Calculated properties

Crystal & Symmetry & System & Theory & Remark & Result \\
\hline
Zn$_3$CuSc$_3$Si$_2$ & P-62m, hexagonal & - & PBEsol & - & wavenumber of the lowest-lying optical phonon at the Brillouin zone centre (negative if imaginary) 133.9 cm⁻¹ \\
Co$_2$Ir$_3$ & R-3m, rhombohedral & - & LDA & - & electronic density of states near the Fermi level (within about 0.2 eV) 1.284 states/eV per atom; near-E$_F$ spin polarization -11.74 %; largest local spin magnetic moment μ$_{spin}$ 1.359 Bohr magnetons \\
Sn2HgS3 & I4/mmm & - & SevenNet-l3i5 (machine-learned potential) & - & volume per atom 24 Å³ per atom \\
ZnSr$_2$PAs & Cmc2$_1$, orthorhombic & (100) surface, 6.3 Å thick film & optB88-vdW & doubtful: it includes the strain energy of another functional's geometry & surface energy per unit area 1.0 J m⁻² \\
HfSi$_2$ & - & (0001) slab, thickness t ≈ 11 Å & vdW-DF-cx & - & electronic density of states near the Fermi level (within about 0.2 eV) 0.392 states/eV per atom \\
AlW$_2$ & P-3m1, trigonal & - & r²SCAN & - & volume per atom 15 Å³ per atom \\
AlCuNi$_2$ & I4/mmm, tetragonal & (100) surface, 9.3 Å thick film & LDA & - & calculated band-gap energy 0.0 eV \\
LiNa$_2$Cs$_2$Br$_5$ & C2/m, monoclinic & - & r²SCAN & doubtful: the cell and its end members may not have kept one structure & mixing energy relative to Cs$_2$Li$_3$Br$_5$ and Cs$_2$Na$_3$Br$_5$ in the C2/m structure 35.64 meV per atom \\
Al$_2$B$_3$P$_4$As & R3m, rhombohedral & $\mathrm{Sb_{P}}$ (next to 3 B), substituted fraction x = 1/16 & LDA & - & calculated maximum gap around the Fermi energy 0.515 eV; calculated E$_{gap}$ (HOMO-LUMO) 0.515 eV \\
NiBa$_4$O$_6$ & R-3c, rhombohedral & neutral $\mathrm{V_{Ba}}$ (6-fold site), relative to the pure elements, supercell of 44 atoms & r²SCAN & - & formation enthalpy 6.8 eV \\
Sn$_2$ZrS$_6$ & P-31m, trigonal & atomically thin sheet, 2 layers thick & rVV10 & - & hole conductivity effective mass (directional harmonic mean) 1.993 m₀ \\
HgRbBr$_3$ & C2/m, monoclinic & - & HSE06 & - & calculated band-gap energy 3.5 eV \\
VNbCSn & P-6m2, hexagonal & (11-20) surface, 4.7 Å thick film & HSE06 & - & E$_{vac}$ − E$_F$ 3.9 eV \\
Al3PAs2 & Cmc21 & (010) surface, 10.3 Å film & HSE06 & - & conduction band minimum below the vacuum level 3.6 eV \\
AlAuS$_2$ & P2/c, monoclinic & (110) surface, 12.6 Å thick film & HISS & doubtful: it includes the strain energy of another functional's geometry & surface energy per unit area 0.6 J m⁻² \\
Bi$_2$SrLi$_4$ & R-3m, rhombohedral & - & PBEsol & - & volume per atom 24 Å³ per atom \\